Calculated properties

| compound | space group | theory | result |
|---|---|---|---|
| La5AlSn2 | I4/mcm | r²SCAN | La 5d partial density of states at the Fermi level per eV per La atom 0.88; La 4f partial density of states at the Fermi level per eV per La atom 0.077; Al 3p partial density of states at the Fermi level per eV per Al atom 0.41; Sn 5s partial density of states at the Fermi level per eV per Sn atom 0.016; Sn 5p partial density of states at the Fermi level per eV per Sn atom 0.12 |
| Ca2NiRh3Si4 | P-4m2 | r²SCAN | Ca 3d partial density of states at the Fermi level per eV per Ca atom 0.43; Ni 3d partial density of states at the Fermi level per eV per Ni atom 0.61; Rh 4d partial density of states at the Fermi level per eV per Rh atom 0.58; Si 3p partial density of states at the Fermi level per eV per Si atom 0.50 |